First-principles data

formula & symmetry & case & functional & remark & result & experiment \\
\hline
HfZrSi2S2 & Imma & - & DFT-PBEsol & - & E_f -1.3 eV per atom & - \\
K2PtCl4 (potassium tetrachloroplatinate) & No. 123 & antimony replacing platinum, substituted fraction x = 1/4 & DFT (LDA) & - & net spin magnetisation per cell 1 μB; maximum local spin moment 0.294 μB & - \\
B31 nickel monosilicide & - & (100) surface, 7.8 Å slab & DFT-PBE & - & γ_surf 2.1 J/m2 & - \\
Cs2GeF6 & Fm-3m & (110) surface, 13.0 Å film & DFT-PBEsol & - & VBM depth below vacuum 8.1 eV & - \\
bcc vanadium & - & (110) surface, 12.6 Å slab & DFT-r2SCAN & - & DOS near E_F (about ±0.2 eV) 1.578 states/eV per atom & - \\
TiTaS2Te2 & C2/m & sheet, 1 layer & MACE-MPA-0 (machine-learned potential) & doubtful: it includes the strain energy of another functional's geometry & E_f -0.8 eV per atom & - \\
ordered WS0.8Se0.4Te0.8 & No. 8 & antimony replacing tungsten (next to 3 S, 2 Se and 1 Te), x_Sb = 20% & r2SCAN+D3(BJ) & - & calculated energy of the lowest unoccupied state relative to the highest occupied state 0.000 eV & - \\
AgCo2Ta & No. 123 & - & DFT-PBE & - & lattice parameter a 4.021 Å; unit cell dimension c 3.377 Å; ρ 12.37 g cm⁻³; avg. NN distance r_NN 2.626 Å; mean Ag–neighbor distance (12 nearest neighbors) 2.698 Å & - \\
wurtzite aluminum phosphide & No. 186 & (11-20) surface, 11.7 Å slab & HSE06@PBE & - & calculated smallest direct gap 2.617 eV & bulk AlP (F-43m): smallest direct gap 3.62 eV \\
Zn3SSeTe & P3m1 & Bi substituting for S (site 2 of 2), 1 in 6 & r2SCAN+rVV10 & doubtful: it includes the strain energy of another functional's geometry & substitution energy 3.3 eV & - \\
BiBr3 (bismuth bromide) & No. 12 & two-dimensional crystal, 1-layer & PBE+D4 & - & electron affinity (EA) 4.2 eV & - \\
cubic gallium arsenide & - & (110) surface, 8.1 Å slab & bond-order (force field) & - & γ_surf 1.1 J/m2 & surface energy 0.86 J/m² (zinc-blende, (110) face) \\
L12 SnPd3 & No. 221 & (111) surface, 4.7 Å slab & DFT-PBE & - & avg. NN distance r_NN 2.798 Å; film thickness (nucleus to nucleus) 2.328 Å; smallest interatomic separation 2.792 Å & - \\
NbCu3Se2S2 & No. 35 & neutral niobium vacancy, 32-atom cell, μ_i = μ_i(pure element) & PET-OMat-S (machine-learned potential) & - & formation enthalpy 5.4 eV & - \\
MnCaSi & No. 129 & (100) surface, 3.9 Å slab & DFT (LDA) & - & magnetic moment 0.9 μB/atom & - \\
Na2BrF & No. 123 & - & DFT-PBE & - & electron effective mass 0.42 mₑ & - \\
ordered GaTe0.5Se0.5 & No. 187 & neutral gallium vacancy (next to 1 Ga and 3 Te), 32-atom supercell & vdW-DF-C09 & doubtful & net spin magnetisation per cell 0.333 μB; maximum local spin moment 0.140 μB & - \\
ordered Sb2Se0.5S0.5Te2 & - & two-dimensional crystal & revPBE & doubtful & electron affinity (EA) 4.6 eV & - \\
Sc6Ga3YN10 & No. 6 & - & DFT-PBEsol & - & electron effective mass 0.41 mₑ & - \\
YAlO3 (yttrium orthoaluminate) & No. 167 & - & DFT-r2SCAN & - & calculated electronic band gap 5.7 eV & - \\
MoWTa & No. 107 & (110) surface, 4.5 Å slab & DFT-PBE & - & E_vac − E_F 4.2 eV & - \\
Th4As3PTe4 & No. 121 & - & SevenNet-l3i5 (machine-learned potential) & - & K_0 70 GPa & - \\
zinc-blende GaP & F-43m & (110) surface, 5.8 Å film & DFT-PBE & - & electron affinity (EA) 4.9 eV & electron affinity 3.45 eV (single crystal, (110) face, cleaved surface, approximate preliminary value, photoemission) \\
CsCd4P3 & R-3m & (11-20) surface, 10.9 Å film & PW91 & - & VBM depth below vacuum 4.0 eV & - \\
SnLiMg & No. 216 & (110) surface, 9.0 Å slab & DFT-PBE & - & DOS near E_F (about ±0.2 eV) 0.578 states/eV per atom & - \\
4H-Ag & P63/mmc & (0001) surface, 16.7 Å film & RPBE & - & DOS near E_F (about ±0.2 eV) 0.296 states/eV per atom & - \\
InGa3Te4 & P3m1 & Fe substituting for Ga (site 1 of 3), 1 in 12 & PBE+D3(BJ) & doubtful: the moment doesn't fit the electron count, so bands are partly filled on this k-mesh & net spin magnetisation per cell 3.208 μB; maximum local spin moment 2.809 μB & - \\
InN (indium nitride) & No. 216 & sulfur replacing nitrogen, x_S = 12.5% & DFT-PBE & - & calculated energy of the lowest unoccupied state relative to the highest occupied state 0.000 eV & - \\
ordered Ba0.5Sr0.5Hf0.5Zr0.5O3 & No. 47 & - & DFT-PBEsol & - & ρ 6.878 g cm⁻³; avg. NN distance r_NN 2.243 Å; lattice parameter a 4.145 Å; b 5.865 Å; unit cell dimension c 5.866 Å; mean Hf–neighbor distance (6 nearest neighbors) 2.072 Å & - \\
Ti3Mo3Al2C4 & P3m1 & - & DFT-r2SCAN & - & lattice parameter a 3.012 Å; unit cell dimension c 18.63 Å & - \\
gray tin (tin) & - & - & DFT-r2SCAN & - & lattice parameter a 6.565 Å & a = 6.489 Å (α) \\
WSTe & No. 164 & - & PBE+D3(BJ) & doubtful: the gap is so narrow that the bands may be inverted & electron effective mass 0.68 mₑ & - \\